DFT results

Compound & Space group & Case & Functional & Remark & Result \\
\hline
α-quartz SiO$_2$ & P3$_2$21 & H in an interstitial position adjacent to P replacing Si, charge +1, spin 1/2, about C1 symmetry, nucleus: O with 2 Si at 1.62 Å, 3.22 Å from the atom with the most spin & r²SCAN on HSE06 geometries & this charge is never the stable one; in a test radical the isotropic part was over 25% off the all-electron value & isotropic ¹⁷O hyperfine coupling a -9.78 MHz; axial ¹⁷O hyperfine coupling b (A∥ = a + 2b) -2.08 MHz \\
monoclinic Ga$_2$O$_3$ & - & Cu replacing Ga, charge -1, spin 1/2, on the Ga site with 6 O at a mean 2.00 Å, about C1 symmetry, nucleus: O with 3 Ga at 1.84 to 2.02 Å and 1 Cu at 2.21 Å, 2.21 Å from the atom with the most spin & PBEsol on HSE06 geometries & - & isotropic ¹⁷O hyperfine coupling a -11.2 MHz; axial ¹⁷O hyperfine coupling b (A∥ = a + 2b) -5.92 MHz; net spin on the atom (in its Voronoi cell) 0.032 electrons \\
theta-Al2O3 & C2/m & vacancy of Al next to a vacancy of O, charge 0, spin 1/2, on the Al site with 4 O at a mean 1.77 Å and the O site with 3 Al at a mean 1.83 Å, about Cs symmetry, nucleus: O with 2 Al at 1.89 Å, with the most spin & DD-PBE0 on HSE06 geometries & - & isotropic ¹⁷O hyperfine coupling a -55.1 MHz; axial ¹⁷O hyperfine coupling b (A∥ = a + 2b) -135 MHz; quadrupole coupling eQVzz/h of ¹⁷O -15.7 MHz; net spin on the atom (in its Voronoi cell) 0.919 electrons \\
monoclinic HfO$_2$ & - & H in an interstitial position adjacent to Sn replacing Hf, charge 0, spin 1/2, about C1 symmetry, nucleus: O with 3 Hf at 2.11 to 2.25 Å and 1 Sn at 2.18 Å, 2.18 Å from the atom with the most spin & r²SCAN on HSE06 geometries & this charge is never the stable one; in a test radical the isotropic part was over 25% off the all-electron value & isotropic ¹⁷O hyperfine coupling a -49.5 MHz; axial ¹⁷O hyperfine coupling b (A∥ = a + 2b) -5.78 MHz \\
ZrSiO$_4$ & I4$_1$/amd & N replacing O, charge 0, spin 1/2, about Cs symmetry, nucleus: O with 1 Si at 1.63 Å and 2 Zr at 2.13 to 2.29 Å, 2.83 Å from the atom with the most spin, mean of 2 alike & PBEsol on HSE06 geometries & - & isotropic ¹⁷O hyperfine coupling a -6.74 MHz; axial ¹⁷O hyperfine coupling b (A∥ = a + 2b) -4.89 MHz; net spin on the atom (in its Voronoi cell) 0.030 electrons \\
bixbyite In$_2$O$_3$ & - & Sc replacing In, charge +1, spin 1/2, on the In site with 6 O at a mean 2.19 Å, about C1 symmetry, nucleus: O with 1 Sc at 2.19 Å and 3 In at 2.21 to 2.52 Å, with the most spin & r²SCAN on HSE06 geometries & in a test radical the isotropic part was over 25% off the all-electron value & isotropic ¹⁷O hyperfine coupling a -69.5 MHz; axial ¹⁷O hyperfine coupling b (A∥ = a + 2b) -87.9 MHz \\
InGaZnO4 & P2/m & vacancy of Zn next to interstitial H, Ga and Zn ordered in rows, charge 0, spin 1/2, about C1 symmetry, nucleus: O with 2 Ga at 1.86 to 2.11 Å and 2 Zn at 2.03 Å, 2.69 Å from the atom with the most spin & HSE06 & this charge is never the stable one & isotropic ¹⁷O hyperfine coupling a -3.21 MHz; axial ¹⁷O hyperfine coupling b (A∥ = a + 2b) -6.76 MHz; quadrupole coupling eQVzz/h of ¹⁷O -2.72 MHz; field-gradient asymmetry η 0.27; net spin on the atom (in its Voronoi cell) 0.035 electrons; net s spin on the atom (in its PAW sphere) 0.001 electrons \\
periclase (MgO) & - & P replacing O, charge +1, spin 1, about D3d symmetry, nucleus: O with 6 Mg at 2.10 to 2.16 Å, 2.96 Å from the atom with the most spin, mean of 6 alike & r²SCAN on HSE06 geometries & in a test radical the isotropic part was over 25% off the all-electron value & isotropic ¹⁷O hyperfine coupling a -14.3 MHz; axial ¹⁷O hyperfine coupling b (A∥ = a + 2b) -6.76 MHz \\